Simulation summary

[PBEsol] C11b Ge2Mo, +1% biaxial strain in the (001) plane, other dimensions held: DOS near EF (about ±0.2 eV) = 0.231 states/eV per atom, mean magnitude of the group velocity on the Fermi surface = 3.896 10⁵ m/s, E_strain = 3.871 meV/atom, avg. in-plane stress (+ = tension) = 4.271 GPa
[CHGNet 0.3.0 (machine-learned potential)] hexagonal O3W (P6/mmm) (remark: doubtful): energy relative to the P4/ncc phase = 6.59 meV/atom
[rSCAN] monoclinic ordered Sn0.5GeSi1.5N4 (C2) (remark: doubtful: it includes the strain energy of another functional's geometry): ΔEf = -0.52 eV atom⁻¹
[PBE0@PBE] orthorhombic NbO5Ta (Cmmm): calculated Eg^dir = 3.802 eV
[PBEsol] rhombohedral ordered Zr0.8Hf0.2O2 (R-3m): V/N = 10.8 Å^3/atom
[r²SCAN] orthorhombic Al3CuPtTi (Amm2): unit-cell parameter a = 3.905 Å, b = 3.708 Å, lattice parameter c = 11.99 Å, crystallographic density Dx = 7.410 g/cm^3, average nearest-neighbor distance = 2.680 Å, shortest Al nearest-neighbour distance = 2.653 Å
[MACE-MPA-0 (machine-learned potential)] trigonal CCdSSi (P3m1): ΔEf = 0.43 eV atom⁻¹
[r2SCAN+rVV10] monoclinic HfSe8Ti2V (P2/m): spin polarization P close to the Fermi level = 50.79 %, highest spin moment of any atom = 1.551 μB
[LDA (VWN)] tetragonal O4ScTa (P-4m2): hole effective mass (harmonic mean over directions) = 1.214 mₑ
[r2SCAN+rVV10] ordered Bi2Se1.5S1.5, two-dimensional (2D) nanosheet: EA = 3.64 eV
[PBEsol] hcp Pd (P63/mmc), +2.25% shear strain between [1-100] and [0001] (remark: without LO-TO splitting): highest phonon wavenumber at q = 0 (without LO–TO splitting) = 224 cm^-1
[PBE] tetrataenite (FeNi), -1% uniaxial strain along [110]: calculated E_gap = 0.00 eV
[PBEsol] tetragonal FeO6Sr2V (P4/mmm), on the lattice of Ca2FeVO6: average nearest-neighbor distance = 2.004 Å, avg. NN distance at the Sr site (12 neighbors) = 2.642 Å
[PBE] tetragonal ordered PbHf0.5Zr0.5O3 (P4/mmm): calculated E_gap = 2.36 eV
[PBEsol] rhombohedral ordered AlSb0.8As0.2 (R3m): calculated Eg^dir = 0.392 eV
[MS2] PbSe2Te2Ti, two-dimensional (2D) nanosheet, on the lattice of TiSnSe2Te2: DOS near EF (about ±0.2 eV) = 0.421 states/eV per atom
[PBE] 2H-CSi (P63mc), started as wurtzite: ΔEf = -0.24 eV atom⁻¹; vs experimental value: CSi (β, cubic, F-43m): formation enthalpy = -65.3 kJ/mol, or -0.338 eV/atom (298 K)
[EAM (force field)] TaMoCo3Ni3 (Pm) (remark: without LO-TO splitting): highest phonon wavenumber at q = 0 (without LO–TO splitting) = 303 cm^-1
[PET-OMat-S (machine-learned potential)] Fe2CoPd2 (I4mm): bulk modulus B = 163 GPa
[r²SCAN] hcp Y (P63/mmc), +1.5% uniaxial strain along [11-20] (remark: without LO-TO splitting): highest phonon wavenumber at q = 0 (without LO–TO splitting) = 160 cm^-1
[r2SCAN+D3(BJ)-ATM] monoclinic ordered AgIn0.5Ga0.5O2 (C2/m): ΔEf = -1.32 eV atom⁻¹
[PBE] rhombohedral Co4GeMn2Sb (R-3m): magnetization M = 1.37 Bohr magnetons per atom
[rev-vdW-DF2] trigonal C5GeSi4Sn2 (P3m1), +2% biaxial strain in the (0001) plane: E_strain = 12.41 meV/atom, avg. in-plane stress (+ = tension) = 6.833 GPa
[r²SCAN] orthorhombic B2O8VZn3 (Pmc21): magnetization M = 0.07 Bohr magnetons per atom
[PBEsol] Ga2AlNAs2 (P3m1), +0.75% biaxial strain in the (0001) plane: calculated E_gap = 0.00 eV
[PBEsol] monoclinic ordered Hf0.125Ti0.875Si0.875Ge0.125 (Pm): ΔEf = -0.83 eV atom⁻¹
[LDA] rhombohedral CNNbTa (R3m): DOS near EF (about ±0.2 eV) = 0.302 states/eV per atom, mean magnitude of the group velocity on the Fermi surface = 7.881 10⁵ m/s
[PBEsol] YInGa2N4 (R3m): calculated E_gap = 0.93 eV
[PBE] monoclinic ordered Hf0.5Ti0.5VO4 (Pm), +0.8% biaxial strain in the (010) plane: highest spin moment of any atom = 1.022 μB
[GLLB-SC] Ta2O5 (Cmmm): calculated E_gap = 4.40 eV; vs experimental value: Ta2O5 (phase not stated): band gap = 4.2 eV (300 K)
[SCAN] cubic O3PbTi, started as Pmmm: calculated E_gap = 1.98 eV
[LDA] orthorhombic H2O4Se (P212121) (remark: doubtful): hole effective mass (harmonic mean over directions) = 4.410 mₑ